Calculated properties

compound	space group	system	theory	remark	result
CaPr2S3	P-3m1, #164	at the lattice parameters of CaLu2S3	TASK	-	electronic density of states near the Fermi level (within about 0.2 eV) 1.062 states/eV per atom; degree of spin polarisation around E_F 84.01 %; largest local magnetic moment (spin contribution) 2.106 μB
Cu2ZnPbSe4	I-42m, #121	-	HSE06	-	electronic density of states near the Fermi level (within about 0.2 eV) 0.096 states/eV per atom
ordered Nb0.5Ta0.5B	Pmc21, #26	-	PBEsol	-	electronic density of states near the Fermi level (within about 0.2 eV) 0.207 states/eV per atom; polycrystalline shear modulus in the Voigt-Reuss-Hill approximation 217.9 GPa; Young's modulus E in the Hill approximation 522.9 GPa; Hill-averaged Poisson ratio 0.200; v_L (polycrystal) 7.275 km s⁻¹; polycrystalline shear wave velocity 4.456 km s⁻¹
Nb4CN3	Amm2, #38	-	HSE06	-	electronic density of states near the Fermi level (within about 0.2 eV) 0.343 states/eV per atom
Ti2IrSi2	Immm, #71	-	LDA	-	electronic density of states near the Fermi level (within about 0.2 eV) 0.774 states/eV per atom
SrMgAu2Sn	I-4m2	-	WC	-	electronic density of states near the Fermi level (within about 0.2 eV) 0.533 states/eV per atom
Ti2Zn3Ga	Pmm2	-	r2SCAN	-	electronic density of states near the Fermi level (within about 0.2 eV) 0.539 states/eV per atom; ħω_p (directional average) 3.041 eV; mean ρ_0 × λ over crystal directions 17.36 10⁻¹⁶ Ω m²
Zr2Ge	I4/mcm, #140	-	HSE06	-	electronic density of states near the Fermi level (within about 0.2 eV) 0.403 states/eV per atom; polycrystalline shear modulus in the Voigt-Reuss-Hill approximation 97.48 GPa; Young's modulus E in the Hill approximation 234.0 GPa; elastic stiffness c11 249.2 GPa; elastic stiffness c12 70.66 GPa; elastic stiffness c13 68.70 GPa
Ba2SrRuSe6	R-3, #148	-	HSE06	-	electronic density of states near the Fermi level (within about 0.2 eV) 0.410 states/eV per atom; degree of spin polarisation around E_F -80.16 %; largest local magnetic moment (spin contribution) 1.817 μB
Ca2ZrFeO6	Fm-3m, #225	at the lattice parameters of Ba2ZrFeO6	LDA+U	-	electronic density of states near the Fermi level (within about 0.2 eV) 0.241 states/eV per atom; degree of spin polarisation around E_F 55.79 %; largest local magnetic moment (spin contribution) 3.820 μB
BeP	C2/m, #12	-	HSE06	-	electronic density of states near the Fermi level (within about 0.2 eV) 0.113 states/eV per atom
Co3Ag2Ni3	P3m1, #156	-	HSE06	-	electronic density of states near the Fermi level (within about 0.2 eV) 0.307 states/eV per atom; degree of spin polarisation around E_F -24.48 %; largest local magnetic moment (spin contribution) 2.241 μB
SrAl2GaSi	I4mm	-	HSE06	-	electronic density of states near the Fermi level (within about 0.2 eV) 0.425 states/eV per atom
IrGe	P213, #198	-	LDA (VWN)	-	electronic density of states near the Fermi level (within about 0.2 eV) 0.181 states/eV per atom
Heusler FeCo2Ge	Fm-3m, #225	[110] axis strained uniaxially by -1.2%	HSE06	-	electronic density of states near the Fermi level (within about 0.2 eV) 0.116 states/eV per atom; degree of spin polarisation around E_F 99.94 %; largest local magnetic moment (spin contribution) 3.308 μB; energy difference ΔE with respect to the unstrained lattice 1.454 meV atom⁻¹; tension-positive uniaxial stress -3.410 GPa
LaAu2Cd2	I4/mmm, #139	at the lattice parameters of LaAu2Ag2	PBEsol	-	electronic density of states near the Fermi level (within about 0.2 eV) 0.444 states/eV per atom; ħω_p (directional average) 5.872 eV; unscreened plasma energy in the basal plane 6.203 eV; unscreened plasma frequency along c 5.146 eV; mean ρ_0 × λ over crystal directions 11.71 10⁻¹⁶ Ω m²; basal-plane ρλ 10.79 10⁻¹⁶ Ω m²
Au2PdCuIn2	P-4m2, #115	-	PBEsol+SOC	-	electronic density of states near the Fermi level (within about 0.2 eV) 0.366 states/eV per atom
orthorhombic SrCuO2	-	strained +3.6% in shear between [010] and [001]	BLYP	-	electronic density of states near the Fermi level (within about 0.2 eV) 0.173 states/eV per atom
VAgAl2	P4/mmm, #123	-	WC	-	electronic density of states near the Fermi level (within about 0.2 eV) 0.408 states/eV per atom
TiTaS3Se	P3m1, #156	-	LDA	-	electronic density of states near the Fermi level (within about 0.2 eV) 0.434 states/eV per atom
Li2CrO2	P-3m1, #164	-	PBEsol	not the ground state	electronic density of states near the Fermi level (within about 0.2 eV) 0.386 states/eV per atom; degree of spin polarisation around E_F 75.80 %; largest local magnetic moment (spin contribution) 2.474 μB
Mo2ReSSe5	Cm, #8	-2.4% biaxial strain parallel to (001), zero out-of-plane strain	rVV10	-	electronic density of states near the Fermi level (within about 0.2 eV) 0.426 states/eV per atom; average in-plane stress (tensile positive) -4.462 GPa
WTiSi2	Imm2, #44	-	vdW-DF-cx	-	electronic density of states near the Fermi level (within about 0.2 eV) 0.376 states/eV per atom; average band velocity magnitude at E_F 5.082 10⁵ m/s
ZrMo3N2	Amm2	-	HISS	-	electronic density of states near the Fermi level (within about 0.2 eV) 0.266 states/eV per atom